formula  space group  case  method  remark  result
one In atom on free-standing nanoporous graphene with a pore made by removing one carbon hexagon, its 6 rim atoms replaced by O  -  -  RPBE on r²SCAN+rVV10 geometries  the same calculation in r2SCAN+rVV10 missed its lab check  maximum binding energy over all sites, relative to the free atom (positive = bound) 0.49 eV; energy of the transition state for crossing the sheet, with the free atom as zero -0.45 eV; ΔE at the most stable site, relative to an adatom on the defect-free sheet -0.13 eV; relative energy of the pass-through transition state (zero: adatom on pristine sheet) -0.09 eV
the reaction Al(acac)I2* → AlI2* + acac* on Al-terminated θ-CuAl2(001)  -  acac: acetylacetonate  harmonic transition-state theory on r²SCAN+rVV10//rev-vdW-DF2  the same calculation in rev-vdW-DF2 missed its lab check on barriers; an adsorbate has partly split; DFT didn't follow the whole path  log10 of the forward rate constant in s⁻¹ at 200 °C 3.4; log10 of the forward rate constant in s⁻¹ at 300 °C 5.1; log10 of the forward rate constant in s⁻¹ at 400 °C 6.4
amorphous SiO2 with 4.1 OH per 100 Å² of surface  -  MoCl5 adsorbed on a full inhibitor layer of butanoic acid (bound by nPrCOOH + OH* → C4H7O2* + H2O; 3.4 per nm²), less one molecule per cell,, surface cell area 1.45 nm²  r²SCAN+rVV10  not checked against measurements; one patch of a glass that a learned potential made; the slab has a lower form  non-dissociative adsorption energy (negative if bound) -1.18 eV
β-trisilicon tetranitride  P63/m, hexagonal  Pt_Si, most stable geometry for each charge state  HSE06  not checked against measurements  relaxation volume of the defect with charge 0 5.6 Å³; rate of change of formation energy with (001) in-plane biaxial tensile strain at charge 0 -166 meV/%; lowest slope of formation energy vs. tensile strain among defect orientations, uniaxial stress along [100], charge 0 -232 meV/%; strain sensitivity of the defect formation energy under [100] uniaxial tensile stress, signed maximum over orientations (q = 0) 58 meV/%
ligand-exchange equilibrium [WO3(OH)]⁻ + C4H6O6 ⇌ [WO2(C4H4O6)(OH)]⁻ + H2O in water  -  ligand, in any protonation state: L-tartrate  r²SCAN-D4/SMD//B3LYP-D4 with 12 explicit outer waters  not checked against measurements, and ωB97M-V/SMD's mean absolute error on binding constants is 1.8 log units  log10 equilibrium constant (25 °C) 7.5
the gas-phase reaction Hf(N(CH3)2)4 + SiH3NHSiH3 → Hf(N(SiH3)2)(N(CH3)2)3 + HN(CH3)2  -  second reactant: a molecular model of an imide bridge; surface modeled: silicon nitride  PBE0-D3(BJ)//ωB97X-D3(BJ)  not checked against measurements  ΔH‡ (298 K, singlet path, vs. separated reactants) -19.4 kJ mol⁻¹
loss of one H atom from adsorbed SiH2Cl to the Ir(111) surface, leaving SiHCl* and H*  -  -  harmonic transition-state theory on optB88-vdW//rev-vdW-DF2  the same calculation in rev-vdW-DF2 missed its lab check on barriers; the saddle is mainly another motion than the bond's breaking  log10 of the forward rate constant in s⁻¹ at 200 °C 11.5; log10 of the forward rate constant in s⁻¹ at 300 °C 11.7; log10 of the forward rate constant in s⁻¹ at 400 °C 11.8; lg(k_rev/s⁻¹) at 300 °C, site-normalised, unit coverages 4.3
H interstitial near where Al2O3 meets the (0001) face of GaN  -  in a-Al2O3, 3.7 Å from interface 1 with the Ga face (0001) of GaN, relaxed with 1 O bond(s) at charge +1 and 2 Al bond(s) at charge -1  HSE06  one site in one model; a metastable level; this method missed its lab check  0/-1 trap level above the GaN valence band edge 0.97 eV; depth of the (0/-1) level below the GaN conduction band minimum 2.24 eV; (0/-1) charge transition level above the a-Al2O3 VBM 1.79 eV; thermodynamic transition level (0/-1), energy below the conduction band minimum of amorphous Al2O3 3.65 eV
monoclinic HfO2  P21/c  Sn on Hf's site next to a vacancy of O, charge -1, spin 1/2, on the O site with 3 Hf at a mean 2.08 Å, about C1 symmetry, nucleus: O with 3 Hf at 2.08 to 2.14 Å, 2.89 Å from the atom with the most spin  PBEsol on HSE06 geometries  -  isotropic hyperfine parameter a for ¹⁷O -15.1 MHz; anisotropic part b of the ¹⁷O hyperfine interaction (A∥ = a_iso + 2b) -2.11 MHz; ¹⁷O quadrupole coupling constant 1.74 MHz; ∫(ρ↑ − ρ↓) dV over the atom's Voronoi cell 0.029 electrons
otherwise hydrogen-terminated Si(110) surface  -  band of the rock of CH3 bonded to Si (mixed with the wag of SiH2 bonded to C and Si; the higher in wavenumber of 2 such; 2 modes per cell) at the reacting site before the step SiH2CH3* → SiH* + CH4(g) (at two bonded surface atoms (Si-SiH2CH3 and Si-H)), 1.3 nm² surface cell  r²SCAN+rVV10  -  lowest harmonic frequency in the band 865 cm^-1; harmonic wavenumber of the highest mode in the band 885 cm^-1; ω_harm for an E-field along the surface normal 865 cm^-1; harmonic vibrational wavenumber for polarisation in the surface plane 874 cm^-1
amorphous indium gallium zinc oxide with an atomic ratio of In:Ga:Zn = 1:1:4  -  Zn atom (neighbours O at 1.92, 1.96 and 1.98 Å; H at 1.74 Å; nearest metal Zn at 2.80 Å; 1.74 Å from the defect) at an O vacancy holding one H (charge +1; as H on metal; the missing O was bonded to 4 Zn; nearest metals Zn at 2.0 Å, Zn at 2.0 Å, Zn at 2.0 Å, Zn at 3.0 Å and Zn at 3.4 Å)  r2SCAN  not checked against measurements; a learned potential made the glass; without the cell's charged background, about 0.2 eV higher per unit of positive charge; with the core hole its sign may differ  initial-state Zn 1s core-level binding energy shift relative to the Zn average in the defect-free film 0.72 eV; initial-state Zn 1s core-level shift (CLS) from the same atom's binding energy in the pristine structure 0.80 eV
N on O's site in amorphous In-Ga-Zn oxide (In:Ga:Zn = 3:2:1)  -  at an O site originally bonded to Ga at 1.85 Å, Ga at 1.88 Å, In at 2.20 Å  HSE06 (relaxed in HSE06)  a learned potential made the glass; not checked against measurements, and a related check on crystals missed; the RPA puts such levels lower in energy; one site in one model  (+1/-1) defect level below the bottom of the conduction band 0.66 eV
dissociative (e,2e) reaction of gas-phase MoF4Cl leading to neutral MoF4 and the Cl⁺ ion  -  -  CCSD(T)//ωB97X-D3(BJ)  not checked against measurements; some of this molecule's thresholds have a large triples correction  minimum energy thermochemically required for the reaction at 0 K 15.55 eV
the reaction SiHF3* → SiF3* + H* on Ni/Si-terminated NiSi(111)  -  -  r²SCAN+rVV10//rev-vdW-DF2  not checked against measurements  reaction energy E_rxn, non-interacting separate adsorbates -1.34 eV
5-layer stack of MoS2 in AbA BcB CaC BcB AbA stacking  -  site order: bottom to top, uppercase = anion  rev-vdW-DF2  not checked against measurements  vdW gap d_vdW between layers 1 and 2 from the bottom (atomic plane to atomic plane) 3.018 Å; vdW gap d_vdW between layers 2 and 3 from the bottom (atomic plane to atomic plane) 3.017 Å; vdW gap d_vdW between layers 3 and 4 from the bottom (atomic plane to atomic plane) 3.017 Å; vdW gap d_vdW between layers 4 and 5 from the bottom (atomic plane to atomic plane) 3.018 Å
pristine rhodium (111) substrate  -  Al atom (in AlCl2; bonded to 2 Cl, and to 3 Rh of the surface) of the adsorbed product of the step AlCl3 → AlCl2* + Cl*, areal coverage of 1.01 per square nanometer  PBEsol ΔSCF on r²SCAN+rVV10 geometries  its lab check passed, but had no case like this; its calibration, in a metal, may not carry over; the product may have lower forms  binding energy Eb of the aluminum 2p3/2 level with respect to the Fermi energy after calibration to one experimental line 72.98 eV
gas-phase electron-impact dissociative ionization e + CaI2 → CaI⁺ + I + 2e  -  -  ωB97M-V//ωB97X-D3(BJ)  not checked against measurements  minimum energy thermochemically required for the reaction at 0 K 9.58 eV
gas-phase reaction SbH2(OtBu) → SbH + tBuOH  -  -  CCSD(T)//PBE0-D3(BJ)  not checked against measurements; the products need a change of spin  ΔH‡_298K for a single step 186.4 kJ mol⁻¹
Hf(HI)(NH)(a) → Hf(NH)(a) + HI(a), HfN(100), Hf/N termination  -  -  rev-vdW-DF2  the program warned about an electronic state; freeing the products takes more than this barrier; a reactant or product has no intact minimum; further bonds break past the saddle  dTS(Hf-I), breaking bond 3.48 Å; ν_imag of the transition state (magnitude, slab frozen) 37 cm^-1; net atomic Bader charges summed over the adsorbate in the transition state -0.47 e; change in forward activation energy on including zero-point energy 0.01 eV
isolated system of one neutral helium atom and one neutral magnesium atom  -  lowest state found, classical two-body scattering using the repulsive portion of V(R), COM collision energy  scalar-relativistic r²SCAN  not checked against measurements  transport cross-section σtr at E = 100 eV 1.08 Å²; transport cross-section σtr at E = 300 eV 0.407 Å²; transport cross-section σtr at E = 1000 eV 0.122 Å²; transport cross-section σtr at E = 3000 eV 0.0347 Å²
O vacancy in a sandwich of amorphous Al2O3 between TiN(001) electrodes  -  site in the amorphous Al2O3 film with 3 Al bonds, 3.5 Å from the electrode's outermost plane at interface 2, 8.6×10¹³ cm⁻²  HSE06  one site in one model; unstable Bader basins  electrons donated by the defect to the electrode (Bader) 0.00
gas-phase dissociation WCl5(NCMe)⁺ → WCl5 + MeCN⁺  -  NCMe: acetonitrile  ωB97M-V//ωB97X-D3(BJ)  not checked against measurements; far from the other functionals  energy change on dissociation at 0 K 4.65 eV
alpha-Al2O3  R-3c  Fe on Al's site, net spin 5 μB at charge 0 and 4 μB at charge -1  HSE06  such barriers missed their lab check, and real ones can be far lower  Marcus electron-capture barrier, q = 0 1.71 eV; height of the crossing point above the initial-state minimum in the configuration coordinate diagram, hole capture at q = -1 2.29 eV; Marcus hole-capture barrier, q = -1 2.12 eV
removal of H2O from gaseous Fe(CO)4(OH2) to leave Fe(CO)4  -  -  ωB97M-V//ωB97X-D3(BJ)  not checked against measurements; the double hybrid and the other functionals disagree; a ground state's spin is unsure  energy required to break the bond at T = 0 K 0.34 eV